Simulation summary

At the r²SCAN+rVV10 level, the band of the bend of OH bonded to Si (mixed with the Si-O stretch of OH bonded to Si; motion of the slab's own bonds; the higher in wavenumber of 2 such; one mode per cell) at the reacting site before the step O-MoOCl3* + NH3 → O-MoOCl2(NH2)* + HCl (earlier: MoOCl4 binds at O-H and loses Cl as HCl) on α-cristobalite SiO2(101) slab bearing 4.9 single silanols (≡Si-OH) per square nanometer of surface (1.6 nm² cell) shows a participation of the named motion in the band of 40 %.
At the r²SCAN+rVV10 level, the band of the Hf-O stretch of O bonded to three Hf and Mo (mixed with the Hf-O stretch of O bonded to Hf and Mo; Mo-O stretch of O bonded to three Hf and Mo; one mode per cell) at the reacting site before the step O-H* + O-MoO2Cl* → (O)2MoO2* + HCl (earlier: MoO2Cl2 binds at O-H and loses Cl as HCl) on (-111) facet of monoclinic HfO2 hydroxylated to 2.3 terminal and 2.3 bridging OH sites per nm² (1.3 nm² cell) (remark: other bonds also changed, which the equation doesn't show; less sure, as it couples to atoms that were held) shows a participation of the named motion in the band of 36 %.
According to r²SCAN+rVV10, the band of the rock of CH3 bonded to N (the highest in wavenumber of 3 such; one mode per cell) at the reacting site after the step SiMe3* → SiMe2* + Me* (earlier: SiMe3(NMe2) dissociates at its bond to NMe2) on bare Ir(111) (1.0 nm² cell) (remark: the product may have lower forms) has a participation of the named motion in the band of 67 %.
At the r²SCAN+rVV10 level, the band of the rock of CH3 bonded to C (mixed with the twist of CH2 bonded to C and Si; one mode per cell) at the reacting site after the step N-H* + Si(nPr)(OMe)3 → N-Si(nPr)(OMe)2* + MeOH on β-Si3N4(0001) with 6.0 NH2/nm² and 6.0 NH/nm² (1.5 nm² cell) (remark: the product may have lower forms) shows a participation of the named motion in the band of 33 %.